Relaxed structures from a DFT study of one NH3 molecule in silicon-rich hydrogenated amorphous silicon nitride (SiN:H) with 13% H (modelled as Si52N56H16)

They can include metastable forms, forms that only their symmetry keeps from distorting, and reference structures, such as a clean host or a free molecule. Many lattices were held, and may come from another functional. Learned potentials proposed many of the starting structures, and made any amorphous part.

A cell of the film with one added NH3 (19 H, 57 N and 52 Si atoms), relaxed in r2SCAN+rVV10:
128
Lattice="10.9977 -0.0205 -0.093 -0.0211 11.4647 -0.0557 -0.0921 -0.0551 11.6884" pbc="T T T"
N 9.764 7.275 -0.073
N 7.182 10.791 -0.047
Si 2.045 4.712 0.159
N 1.193 1.104 0.298
Si 5.168 3.741 0.324
N 2.933 8.374 0.251
Si 8.817 11.148 0.368
Si 5.807 11.394 0.813
N 8.841 1.37 0.92
Si 7.424 5.669 0.908
Si 4.51 8.554 0.941
Si 7.774 2.761 0.994
N 8.67 4.29 1.049
Si 8.752 8.236 0.999
H 4.432 2.711 1.097
Si 1.453 8.211 1.176
N 0.912 9.901 1.194
N 5.765 5.121 1.303
N 9.24 9.844 1.595
N 4.847 10.149 1.597
N 3.051 4.765 1.67
Si 1.084 1.532 1.969
N 7.974 6.974 2.012
N 0.758 3.28 2.122
Si 10.153 4.103 2.164
Si 4.446 5.752 2.216
N 4.297 7.496 2.328
Si 10.747 10.238 2.336
N 6.873 2.614 2.531
N 10.852 0.494 2.552
Si 9.4 1.322 2.569
N 1.566 7.703 2.826
Si 6.596 0.931 2.865
Si 2.194 3.908 2.948
N 10.255 5.663 2.873
Si 4.24 10.899 3.063
N 9.48 2.921 3.197
N 8.201 0.469 3.396
Si 8.663 6.236 3.43
Si 3.125 8.077 3.55
Si 2.708 1.116 3.59
H 10.949 9.565 3.626
Si 0.673 6.434 3.691
Si 7.9 3.274 3.793
N 7.541 4.945 3.916
N 4.596 5.421 3.894
N 3.063 2.782 4.049
N 1.774 5.162 3.987
N 3.506 9.66 4.011
N 5.497 0.306 4.079
H 6.679 8.26 4.514
Si 6.022 5.107 4.797
Si 3.162 5.658 4.835
N 8.956 7.157 4.889
N 2.282 0.325 5.131
Si 8.432 0.746 5.059
N 2.942 7.301 5.099
N 7.904 2.397 5.291
H 9.845 0.598 5.427
N 5.526 3.6 5.517
Si 3.814 3.199 5.62
Si 10.522 6.575 5.581
Si 7.411 7.573 5.606
Si 3.07 10.321 5.559
N 7.424 10.993 5.689
Si 5.829 0.053 5.791
H 9.509 9.605 5.784
H 10.194 5.178 6.008
H -0.045 10.688 6.023
N 6.455 6.215 6.076
H 0.68 2.158 6.177
N 3.244 4.727 6.208
N 4.539 10.591 6.446
Si 1.822 1.283 6.518
Si 6.725 2.83 6.45
Si 2.21 7.67 6.611
N 2.064 9.37 6.614
Si 8.414 10.037 6.643
N 6.07 1.363 6.928
N 3.26 2.163 6.915
N 0.558 7.185 6.971
N 7.609 8.559 6.995
Si 0.65 10.251 7.219
N 7.075 3.971 7.718
Si 3.911 5.312 7.672
Si 6.239 5.531 7.68
N 1.437 0.218 7.843
N 3.241 6.922 7.793
N 8.826 11.049 7.997
H 8.154 0.312 8.217
H 7.949 3.902 8.235
Si 4.575 10.479 8.225
N 10.67 9.356 8.302
Si -0.017 7.685 8.541
Si 6.901 8.32 8.513
Si 5.615 1.109 8.573
Si 3.674 2.442 8.613
H 9.674 6.988 8.592
N 5.227 8.89 8.671
N 3.478 4.125 8.878
N 6.829 6.64 8.951
Si 3.97 7.743 9.122
Si 2.492 11.388 9.128
Si 9.384 10.077 9.293
H 6.807 1.251 9.454
H 9.582 5.467 9.532
H 10.905 4.478 9.651
N 7.948 9.062 9.671
N 2.715 1.572 9.768
H 0.302 2.554 10.001
N 0.945 7.494 9.973
N 4.49 6.344 10.12
N 10.297 5.112 10.174
Si 2.266 8.633 10.335
N 1.755 10.32 10.267
Si 3.732 4.825 10.442
H 6.729 2.792 10.482
Si 6.125 6.591 10.639
H 9.151 7.246 10.732
Si 1.529 2.318 10.845
N 9.933 10.79 10.787
H 9.806 4.558 10.89
Si 7.181 9.072 11.253
Si 0.298 6.638 11.409
N 6.519 2.888 11.468
N 5.722 8.171 11.461
Si 0.643 10.873 11.471
H 4.87 0.59 11.584

A cell of the film with one added NH3 (19 H, 57 N and 52 Si atoms), relaxed in r2SCAN+rVV10:
128
Lattice="10.9977 -0.0205 -0.093 -0.0211 11.4647 -0.0557 -0.0921 -0.0551 11.6884" pbc="T T T"
N 7.293 10.907 -0.076
N 9.828 7.096 -0.029
Si 1.986 4.751 0.119
N 1.13 1.165 0.272
Si 5.058 3.776 0.316
N 3.008 8.453 0.266
N 8.794 1.607 0.84
Si 5.851 11.419 0.797
Si 7.361 5.692 0.929
Si 4.603 8.581 0.944
H 4.335 2.687 1.034
Si 7.657 2.907 1.037
N 8.57 4.367 1.091
Si 8.921 8.101 1.18
Si 1.533 8.318 1.218
N 0.946 9.962 1.177
N 5.712 5.107 1.286
N 3 4.788 1.638
N 4.928 10.176 1.605
Si 0.985 1.532 1.962
N 7.892 6.918 2.035
N 0.702 3.3 2.097
Si 10.082 4.118 2.158
Si 4.418 5.763 2.205
N 4.346 7.508 2.323
N 9.673 9.019 2.313
N 10.732 0.445 2.415
Si 9.314 1.293 2.461
Si 10.869 10.137 2.468
N 6.804 2.66 2.569
N 1.623 7.734 2.832
Si 6.528 0.984 2.852
Si 2.134 3.934 2.926
N 10.225 5.665 2.894
Si 4.234 10.93 3.044
N 9.426 2.89 3.158
N 8.124 0.442 3.301
Si 8.634 6.245 3.458
Si 2.643 1.117 3.564
Si 3.175 8.084 3.552
Si 0.646 6.491 3.667
Si 7.882 3.277 3.81
H 0.593 10.009 3.838
N 4.572 5.399 3.875
N 2.994 2.79 4.025
N 7.524 4.936 3.972
N 1.747 5.201 3.963
N 3.539 9.674 3.992
N 5.445 0.371 4.081
H 6.709 8.271 4.542
Si 5.991 5.105 4.809
Si 3.143 5.663 4.813
Si 8.382 0.708 4.968
N 8.936 7.093 4.973
N 2.254 0.32 5.115
N 2.99 7.308 5.097
H 9.796 0.528 5.34
N 7.874 2.354 5.279
N 5.484 3.591 5.527
Si 3.06 10.323 5.527
Si 3.76 3.205 5.598
Si 10.537 6.553 5.586
Si 7.4 7.559 5.643
H 9.425 9.588 5.715
N 7.373 10.993 5.65
Si 5.792 0.082 5.787
H 10.895 10.537 5.942
H 10.291 5.126 5.961
H 0.586 2.106 6.141
N 6.391 6.234 6.089
N 3.222 4.745 6.196
Si 6.706 2.831 6.444
N 4.508 10.609 6.435
Si 1.752 1.262 6.488
Si 2.24 7.653 6.602
N 2.083 9.35 6.587
Si 8.351 10.024 6.597
N 6.047 1.373 6.949
N 3.158 2.188 6.894
N 0.607 7.129 6.981
N 7.578 8.572 7.033
Si 0.662 10.153 7.2
H 9.577 0.187 7.701
N 7.104 3.991 7.685
Si 3.907 5.323 7.656
Si 6.231 5.542 7.694
N 1.344 0.187 7.816
N 3.276 6.943 7.801
N 8.835 11.002 7.988
H 8.053 4.023 8.056
Si 4.505 10.49 8.211
N 10.737 9.236 8.32
Si 5.453 1.122 8.537
Si 3.565 2.488 8.586
Si 0.057 7.558 8.588
Si 6.895 8.35 8.566
H 9.819 6.75 8.724
N 5.227 8.943 8.703
N 3.439 4.172 8.876
H 8.418 1.063 9.013
N 6.805 6.668 8.964
Si 3.987 7.774 9.133
Si 2.416 11.409 9.108
Si 9.449 9.962 9.255
H 6.47 1.168 9.591
N 2.585 1.62 9.719
N 8.01 9.062 9.705
N 8.623 1.563 9.903
H 9.6 1.91 9.871
H 8.007 2.379 10.013
H 0.195 2.667 10.013
N 1.023 7.478 10.027
N 4.495 6.409 10.185
N 1.73 10.349 10.277
Si 3.689 4.894 10.434
Si 2.305 8.682 10.354
Si 6.153 6.65 10.67
N 9.942 10.849 10.718
H 6.246 2.194 10.822
Si 1.445 2.38 10.83
H 9.144 6.806 10.86
Si 8.62 0.348 11.348
N 6.449 2.977 11.441
Si 7.408 9.129 11.383
H 4.91 0.576 11.535
Si 0.419 6.748 11.541
N 5.869 8.25 11.5
Si 0.63 10.914 11.492

A cell of the film with one added NH3 (19 H, 57 N and 52 Si atoms), relaxed in r2SCAN+rVV10:
128
Lattice="10.9977 -0.0205 -0.093 -0.0211 11.4647 -0.0557 -0.0921 -0.0551 11.6884" pbc="T T T"
N 9.821 7.143 -0.115
N 7.189 10.696 -0.066
Si 2.011 4.663 0.098
N 1.197 1.085 0.226
Si 5.125 3.691 0.315
N 2.971 8.351 0.255
Si 8.817 11.083 0.33
Si 5.837 11.321 0.818
N 8.786 1.306 0.866
Si 7.393 5.614 0.861
Si 8.781 8.137 0.946
Si 7.737 2.717 0.954
N 8.612 4.266 0.964
Si 4.543 8.509 0.952
H 4.392 2.666 1.098
Si 1.525 8.241 1.217
N 0.94 9.888 1.181
N 5.734 5.079 1.277
N 9.262 9.749 1.548
N 3.009 4.747 1.629
N 4.859 10.099 1.615
Si 1.08 1.509 1.894
Si 10.106 4.107 2.029
N 7.972 6.913 1.962
N 0.741 3.251 2.073
Si 4.425 5.712 2.196
N 4.302 7.456 2.34
Si 10.741 10.208 2.294
N 10.828 0.465 2.414
Si 9.37 1.29 2.502
N 6.842 2.544 2.502
N 10.254 5.634 2.813
N 1.576 7.688 2.845
Si 6.617 0.859 2.866
Si 2.178 3.87 2.913
N 9.41 2.928 3.025
Si 4.232 10.861 3.067
N 8.24 0.42 3.401
Si 8.657 6.189 3.39
Si 2.691 1.082 3.576
Si 3.142 8.035 3.574
Si 7.876 3.228 3.739
Si 0.664 6.391 3.668
H -0.037 9.622 3.71
N 7.528 4.901 3.868
N 4.578 5.349 3.869
N 3.054 2.742 4.031
N 1.76 5.113 3.968
N 3.493 9.628 4.026
N 5.47 0.294 4.061
H 10.864 2.27 4.277
H 6.68 8.192 4.476
Si 6.023 5.059 4.762
Si 3.153 5.589 4.823
N 10.488 1.521 4.863
N 8.956 7.094 4.858
H 0.167 0.777 4.988
Si 8.499 0.688 5.084
N 2.954 7.234 5.101
N 2.256 0.317 5.159
N 7.937 2.358 5.248
N 5.559 3.544 5.481
Si 3.863 3.14 5.598
Si 10.517 6.517 5.565
Si 7.411 7.52 5.577
Si 3.054 10.287 5.573
N 7.359 10.875 5.585
Si 5.828 0.004 5.771
H 10.436 1.922 5.797
H 9.506 9.534 5.78
H 10.198 5.108 5.963
N 6.45 6.163 6.041
H 9.45 0.258 6.111
H -0.061 10.632 6.093
N 3.248 4.648 6.192
Si 6.768 2.78 6.42
H 0.996 2.347 6.542
N 4.515 10.583 6.452
Si 1.974 1.258 6.622
Si 2.206 7.602 6.606
N 2.057 9.303 6.606
Si 8.383 10.01 6.587
N 6.162 1.299 6.925
N 3.451 2.074 6.92
N 0.559 7.101 6.97
N 7.621 8.496 6.966
Si 0.668 10.175 7.26
Si 3.923 5.252 7.65
Si 6.245 5.476 7.645
N 7.098 3.929 7.687
N 3.243 6.86 7.785
N 1.501 0.139 7.865
N 8.785 10.926 8.014
H 8.227 0.28 8.225
H 7.972 3.891 8.208
Si 4.619 10.441 8.224
N 10.689 9.247 8.324
Si 6.916 8.253 8.479
Si 5.719 1.046 8.572
Si 3.794 2.391 8.632
Si 0.007 7.566 8.571
N 5.246 8.84 8.647
H 9.771 6.76 8.714
N 3.518 4.067 8.865
N 6.808 6.581 8.92
Si 3.99 7.695 9.096
Si 2.557 11.34 9.152
Si 9.383 9.969 9.283
H 6.906 1.177 9.457
N 7.963 8.95 9.662
N 2.772 1.54 9.752
H 0.324 2.546 9.895
N 1.004 7.438 9.996
N 4.485 6.303 10.11
Si 2.314 8.597 10.332
N 1.788 10.274 10.268
Si 3.719 4.792 10.42
H 6.708 2.839 10.458
Si 6.124 6.538 10.612
H 9.203 6.977 10.703
Si 1.521 2.293 10.761
N 9.943 10.723 10.761
Si 7.197 8.983 11.229
N 6.46 2.831 11.441
Si 0.65 10.841 11.437
Si 0.412 6.702 11.508
N 5.729 8.112 11.46
H 4.896 0.523 11.597

A cell of the film with one added NH3 (19 H, 57 N and 52 Si atoms), relaxed in r2SCAN+rVV10:
128
Lattice="10.9977 -0.0205 -0.093 -0.0211 11.4647 -0.0557 -0.0921 -0.0551 11.6884" pbc="T T T"
N 7.181 10.825 -0.082
Si 2.022 4.788 0.14
N 1.177 1.216 0.293
Si 5.139 3.803 0.342
N 2.966 8.493 0.315
Si 8.789 11.295 0.318
Si 5.841 11.434 0.823
N 8.819 1.487 0.918
Si 7.407 5.728 0.937
Si 7.746 2.858 1.013
Si 4.565 8.621 0.983
H 4.396 2.773 1.111
N 8.632 4.367 1.095
Si 8.98 8.216 1.109
N 0.913 10.02 1.21
N 5.743 5.169 1.323
Si 1.493 8.354 1.254
N 9.183 10.104 1.534
N 4.885 10.211 1.646
N 3.02 4.86 1.675
Si 1.093 1.654 1.962
N 7.942 6.996 2.026
N 0.749 3.387 2.115
H 10.163 8.063 2.076
Si 10.119 4.176 2.162
Si 4.443 5.812 2.234
Si 10.668 10.43 2.212
N 4.329 7.559 2.368
N 10.87 0.637 2.575
Si 9.384 1.416 2.566
N 6.861 2.68 2.561
Si 6.608 0.993 2.881
N 10.25 5.7 2.927
N 1.603 7.816 2.905
Si 2.184 3.991 2.958
Si 4.256 10.975 3.092
N 9.475 2.997 3.217
N 8.215 0.55 3.427
Si 8.652 6.298 3.438
Si 2.709 1.199 3.601
Si 3.198 8.138 3.604
Si 0.662 6.482 3.711
Si 7.897 3.345 3.816
H 0.646 8.987 3.807
N 10.884 9.683 3.832
N 4.592 5.476 3.915
N 7.543 5.01 3.971
N 1.783 5.241 4.011
N 3.519 9.737 4.048
N 5.506 0.381 4.106
N 3.052 2.862 4.074
H 10.04 9.188 4.169
H 6.684 8.36 4.555
H 0.171 10.402 4.629
Si 6.022 5.177 4.825
Si 3.17 5.726 4.864
N 8.963 7.255 4.901
N 2.256 0.389 5.15
Si 8.434 0.833 5.087
N 2.982 7.37 5.146
N 7.909 2.475 5.322
H 9.846 0.671 5.461
Si 3.811 3.274 5.648
N 5.522 3.674 5.55
Si 10.523 6.63 5.619
Si 7.409 7.651 5.639
Si 3.08 10.401 5.597
N 7.431 11.07 5.716
Si 5.833 0.135 5.82
H 9.509 9.673 5.882
H 10.173 5.238 6.024
N 6.451 6.297 6.098
H 10.906 10.795 6.098
H 0.665 2.21 6.232
N 3.241 4.802 6.241
Si 6.73 2.913 6.481
N 4.542 10.674 6.485
Si 1.821 1.348 6.556
Si 2.222 7.734 6.648
N 2.043 9.437 6.617
Si 8.39 10.115 6.697
N 3.259 2.232 6.937
N 6.076 1.442 6.955
N 0.575 7.228 7.006
N 7.608 8.629 7.037
Si 0.668 10.3 7.319
N 7.083 4.055 7.743
Si 3.922 5.396 7.697
Si 6.246 5.613 7.708
N 3.258 7.011 7.835
N 1.466 0.276 7.888
N 8.84 11.095 8.043
H 7.971 4.014 8.24
H 8.213 0.391 8.288
Si 4.607 10.562 8.271
N 10.687 9.364 8.357
Si 5.631 1.196 8.604
Si 3.683 2.527 8.636
Si 0.019 7.684 8.614
Si 6.928 8.389 8.574
H 9.787 6.868 8.735
N 5.256 8.978 8.718
N 3.496 4.209 8.899
N 6.82 6.711 8.982
Si 2.549 0.018 9.228
Si 4.004 7.827 9.162
Si 9.399 10.107 9.329
H 6.825 1.35 9.476
N 8.003 9.086 9.727
N 2.712 1.677 9.793
H 0.269 2.687 9.982
N 1.023 7.566 10.029
N 4.497 6.431 10.167
N 1.781 10.409 10.299
Si 2.32 8.731 10.384
H 6.739 2.937 10.506
Si 3.731 4.912 10.462
Si 6.143 6.652 10.682
H 9.178 6.98 10.711
Si 1.482 2.432 10.825
N 9.95 10.913 10.766
Si 7.301 9.062 11.364
N 6.486 2.95 11.487
Si 0.413 6.794 11.524
N 5.781 8.22 11.527
Si 0.642 10.987 11.458
H 4.875 0.645 11.63
N 9.726 7.11 11.561

A cell of the film with one added NH3 (19 H, 57 N and 52 Si atoms), relaxed in r2SCAN+rVV10:
128
Lattice="11.427 0.189 -0.0512 0.1882 11.3242 -0.0172 -0.0513 -0.0174 10.9623" pbc="T T T"
Si 9.211 1.364 -0.002
H 11.166 3.831 0.131
Si 4.67 7.767 0.125
N 8.695 6.026 0.17
Si 0.765 10.92 0.237
N 8.794 8.863 0.282
N 0.611 5.801 0.38
H 2.266 2.886 0.646
Si 8.63 4.406 0.782
Si 2.054 6.555 0.788
Si 5.604 0.154 0.885
Si 4.48 2.271 0.896
N 11.295 9.674 0.886
N 3.917 0.548 1.203
Si 8.711 7.38 1.226
H 2.842 9.573 1.334
Si 8.424 10.216 1.327
N 8.803 0.527 1.489
N 6.09 1.75 1.484
Si 6.267 5.895 1.502
N 6.717 10.169 1.468
N 3.569 3.453 1.618
N 7.097 4.38 1.591
Si 2.65 11.005 1.607
N 4.716 8.314 1.793
N 9.906 4.498 1.936
Si 11.111 5.745 1.869
N 7.213 7.295 2.015
N 10.262 7.273 2.083
Si 6.293 8.738 2.33
N 2.341 6.857 2.416
Si 10.702 8.923 2.422
N 4.892 5.776 2.512
Si 6.735 2.936 2.553
N 9.108 9.549 2.77
Si 4.178 4.275 2.922
Si 4.012 7.182 2.876
Si 9.016 0.986 3.253
N 8.337 2.6 3.275
N 2.226 11.096 3.333
Si 1.475 5.682 3.421
Si 9.3 4.061 3.501
N 10.744 0.982 3.683
H 4.098 1.317 3.656
N 5.507 3.418 3.708
N 0.223 9.061 3.859
N 2.856 4.782 3.991
N 6.575 9.118 3.986
H 8.437 5.104 4.106
Si 0.679 10.749 4.054
Si 8.226 9.646 4.231
Si 2.835 0.966 4.301
N 1.733 2.288 4.437
N 10.727 3.919 4.415
N 4.222 7.687 4.484
N 8.296 11.383 4.518
Si 0.024 2.159 4.622
N 0.524 6.254 4.767
H 4.168 6.855 5.085
Si 5.335 8.87 5.143
Si 2.521 3.662 5.223
Si 0.568 7.923 5.221
Si 5.536 3.125 5.412
H 0.904 10.884 5.502
H 6.173 1.807 5.643
Si 11.331 5.057 5.68
N 3.17 0.52 5.944
N 3.914 3.104 6.054
H 6.344 4.14 6.134
Si 9.129 8.688 6.178
Si 8.025 0.297 6.279
N 11.168 2.164 6.259
N 1.362 4.188 6.347
Si 3.941 10.305 6.281
H 4.858 5.99 6.446
N 10.759 8.181 6.395
Si 2.366 8.697 6.549
H 8.302 7.604 6.746
N 5.917 8.317 6.705
Si 9.666 1.864 7.032
N 8.995 10.216 6.977
Si 3.179 1.818 7.08
Si 1.048 2.691 7.266
H 11.281 11.416 7.286
N 6.847 11.375 7.381
Si 4.894 7.068 7.484
N 1.258 9.569 7.61
N 3.255 7.605 7.708
Si 6.142 9.741 7.738
N 9.061 3.278 7.824
Si 10.374 4.478 7.876
Si 11.462 8.642 7.904
N 4.54 10.269 7.916
N 10.505 0.559 8.017
H 4.047 4.394 8.179
Si 9.518 10.7 8.541
N 3.918 1.619 8.59
H 11.255 0.832 8.696
N 0.209 3.268 8.674
N 10.031 5.77 8.942
N 0.846 7.222 8.889
H 6.852 9.225 8.927
Si 6.771 0.685 9.035
N 6.532 2.375 8.999
N 7.263 5.025 9.028
H 8.009 7.536 9.033
Si 7.852 3.408 9.073
N 4.505 4.342 9.095
N 10.374 9.364 9.055
Si 2.392 8.032 9.183
Si 1.943 10.402 9.206
Si 5.628 5.645 9.287
Si 4.107 11.286 9.254
Si 8.434 6.201 9.446
Si 4.881 2.697 9.525
N 8.402 0.357 9.658
Si 11.161 6.69 9.911
H 2.359 3.171 10
N 5.749 11.394 10.078
H 4.954 8.847 10.173
Si 0.139 2.581 10.268
H 2.317 1.592 10.452
N 1.894 2.516 10.643
N 8.7 3.046 10.63
N 3.014 7.225 10.65
Si 10.345 8.73 10.63
N 10.897 1.256 10.797
N 5.639 6.364 10.871

A cell of the film (16 H, 56 N and 52 Si atoms), relaxed in r2SCAN+rVV10:
124
Lattice="11.427 0.189 -0.0512 0.1882 11.3242 -0.0172 -0.0513 -0.0174 10.9623" pbc="T T T"
Si 9.225 1.383 0.002
Si 4.676 7.721 0.109
N 8.702 6.026 0.164
H 0.222 3.361 0.308
N 8.779 8.868 0.273
Si 0.707 10.94 0.259
N 0.589 5.77 0.373
Si 4.262 2.283 0.771
Si 8.641 4.4 0.773
Si 2.113 6.321 0.791
Si 5.533 0.178 0.85
N 11.281 9.662 0.91
N 3.814 0.517 1.08
Si 8.705 7.382 1.219
H 2.816 9.565 1.303
Si 8.405 10.23 1.318
N 5.955 1.777 1.403
N 6.686 10.196 1.431
N 8.776 0.54 1.49
N 3.496 3.56 1.497
Si 6.282 5.899 1.474
N 7.095 4.386 1.558
Si 2.583 10.998 1.586
N 4.703 8.32 1.758
N 9.9 4.482 1.938
Si 11.098 5.727 1.858
N 7.208 7.305 2.006
N 10.251 7.264 2.079
Si 6.285 8.752 2.293
N 2.328 6.848 2.385
Si 10.697 8.91 2.429
Si 6.676 2.929 2.466
N 4.882 5.789 2.452
Si 4.141 4.289 2.834
Si 3.998 7.181 2.838
N 9.099 9.553 2.762
Si 8.985 0.999 3.245
N 8.281 2.601 3.242
N 2.171 11.091 3.305
Si 1.451 5.708 3.421
Si 9.258 4.059 3.493
H 4.046 1.318 3.566
N 5.455 3.414 3.622
N 10.711 0.99 3.699
N 2.844 4.801 3.943
N 0.211 9.056 3.879
N 6.582 9.12 3.954
H 8.392 5.109 4.08
Si 0.637 10.755 4.062
Si 2.792 0.979 4.237
Si 8.229 9.652 4.227
N 1.704 2.301 4.396
N 10.673 3.924 4.444
N 4.216 7.678 4.45
N 8.288 11.387 4.523
Si 11.425 2.362 4.579
N 0.519 6.288 4.791
H 4.157 6.843 5.046
Si 5.348 8.844 5.096
Si 2.513 3.676 5.155
Si 5.535 3.156 5.323
Si 0.587 7.955 5.258
H 0.89 10.876 5.51
H 6.186 1.848 5.58
Si 11.319 5.066 5.703
N 3.159 0.52 5.873
N 3.916 3.109 5.958
H 6.335 4.19 6.025
Si 9.175 8.734 6.199
Si 3.965 10.313 6.183
Si 8.036 0.32 6.278
N 11.202 2.149 6.274
N 1.381 4.204 6.296
H 4.895 5.985 6.398
N 10.836 8.318 6.456
Si 2.418 8.728 6.607
N 5.939 8.312 6.659
H 8.389 7.617 6.759
Si 3.215 1.861 6.967
N 9.004 10.249 6.998
Si 9.704 1.869 7.058
Si 1.08 2.755 7.258
N 6.834 11.385 7.353
Si 4.948 7.038 7.45
H 11.297 0.234 7.636
N 3.299 7.577 7.711
Si 6.152 9.738 7.686
N 1.403 9.667 7.784
N 4.538 10.252 7.822
N 9.097 3.264 7.867
Si 10.439 4.429 7.973
Si 0.104 8.552 8.025
N 10.496 0.637 8.145
N 3.931 1.58 8.466
Si 9.508 10.727 8.56
N 0.327 3.279 8.709
N 0.854 7.235 8.898
H 6.818 9.218 8.898
Si 6.734 0.695 9.013
N 6.49 2.384 9.012
N 7.288 5.01 9
N 10.055 5.768 8.955
H 8.031 7.523 9.015
H 10.833 1.005 9.074
Si 7.853 3.386 9.089
N 4.553 4.354 9.102
N 10.406 9.42 9.093
Si 4.138 11.295 9.117
Si 2.455 7.824 9.214
H 3.59 4.655 9.258
Si 5.682 5.64 9.265
Si 8.454 6.189 9.437
Si 4.804 2.692 9.476
Si 2.105 10.114 9.456
N 8.348 0.369 9.655
Si 11.161 6.69 9.927
N 5.667 11.362 10.023
H 4.85 8.803 10.126
Si 0.75 2.375 10.304
N 8.687 3.042 10.641
N 3.068 7.008 10.638
Si 10.34 8.736 10.652
N 10.873 1.171 10.751
N 5.717 6.399 10.832

A cell of the film with one added NH3 (19 H, 57 N and 52 Si atoms), relaxed in r2SCAN+rVV10:
128
Lattice="11.099 -0.0398 -0.0153 -0.0393 11.3021 -0.1179 -0.0156 -0.1183 11.2209" pbc="T T T"
N 1.465 7.1 -0.057
Si 3.173 7.549 -0.08
Si 8.305 7.886 -0.059
Si 0.863 5.43 0.033
N 7.568 9.416 -0.011
Si 10.633 1.591 0.252
Si 1.659 2.6 0.302
N 9.958 8.063 0.433
N 10.346 5.094 0.537
Si 3.599 4.777 0.561
N 5.033 10.086 0.566
N 1.936 4.319 0.818
Si 0.825 10.465 0.842
N 9.297 2.571 0.855
N 4.09 6.409 0.928
H 4.4 1.176 1.028
Si 7.455 6.05 1.033
Si 3.542 9.431 1.105
N 2.482 10.801 1.059
Si 6.505 9.603 1.31
N 10.916 0.374 1.432
Si 2.99 1.122 1.418
H 5.307 3.329 1.365
N 4.333 3.595 1.475
Si 5.496 6.569 1.979
H 6.224 1.47 2.074
Si 10.446 8.269 2.061
Si 10.024 5.514 2.228
N 0.664 9.405 2.168
H 7.12 10.636 2.17
N 6.395 8.152 2.326
N 8.474 6.276 2.439
N 0.06 6.809 2.525
Si 9.304 2.562 2.716
N 3.278 8.591 2.652
N 2.804 1.735 3.017
Si 3.643 3.203 3.015
N 9.202 8.839 3.124
Si 10.723 0.675 3.203
N 10.094 4.071 3.23
Si 7.873 7.74 3.347
Si 1.92 9.412 3.402
Si 6.182 1.716 3.53
N 5.004 6.08 3.568
H 6.21 10.77 3.628
N 7.815 2.474 3.754
N 5.113 3.041 3.875
Si 3.763 7.388 3.857
N 2.326 6.352 4.037
H 7.969 5.033 4.071
Si 0.765 6.992 4.07
N 5.578 0.125 4.16
N 2.676 10.709 4.234
Si 1.985 0.953 4.307
Si 9.594 10.146 4.274
Si 2.461 4.671 4.373
Si 5.179 4.598 4.625
N 1.073 8.586 4.665
H 8.284 10.629 4.808
Si 7.876 3.83 4.889
Si 10.542 4.41 4.913
N 10.639 6.141 4.93
Si 4.291 10.415 4.885
N 4.329 8.604 4.999
N 1.069 3.915 5.199
N 3.732 4.778 5.512
N 6.434 4.181 5.735
N 2.389 1.576 5.885
Si 7.467 7.943 5.87
N 9.239 3.86 5.978
Si -0.008 9.176 5.978
N 6.206 6.823 6.234
Si 10.328 6.928 6.382
Si 5.081 8.118 6.49
N 6.478 9.216 6.537
Si 1.481 2.88 6.554
N 4.444 10.951 6.56
H 10.964 1.354 6.665
H 4.731 2.26 6.733
N 8.813 7.579 6.876
H 7.008 0.486 7.014
Si 3.74 1.202 7.001
Si 6.346 5.313 6.985
Si 3.332 5.125 7.091
N 0.123 2.16 7.316
Si 6.059 10.69 7.287
N 10.557 5.526 7.449
H 1.181 10.729 7.358
N 0.295 10.224 7.461
N 2.502 3.732 7.63
N 2.265 6.459 7.595
Si 9.258 4.42 7.69
N 4.857 5.296 7.832
H 8.961 1.248 7.87
H 6.285 2.679 8.104
N 7.648 4.972 8.056
Si 3.342 7.787 8.105
H 2.542 9.012 8.306
Si 0.73 6.094 8.459
Si 9.202 7.95 8.531
Si 10.089 1.895 8.59
N 6.025 2.286 9.007
N 10.888 7.462 9.006
N 9.139 9.635 8.955
N 6.148 10.437 9.033
Si 10.723 10.415 9.107
N 9.568 3.428 9.223
H 2.166 11.06 9.156
Si 3.189 0.869 9.285
Si 2.441 3.831 9.314
H 6.891 2.113 9.518
H 5.519 3.014 9.514
Si 4.88 5.779 9.474
N 1.066 4.856 9.608
Si 7.269 5.653 9.606
N 8.158 7.136 9.568
N 4.007 7.286 9.627
N 10.563 0.776 9.826
Si 7.737 10.287 9.804
N 2.343 2.264 9.937
N 3.841 4.546 10.098
H 8.137 0.347 10.339
Si 5.117 11.129 10.326
N 0.52 9.73 10.471
Si 0.197 8.041 10.591
Si 9.236 3.852 10.952
N 7.737 4.699 11.013
H 6.019 0.847 11.086
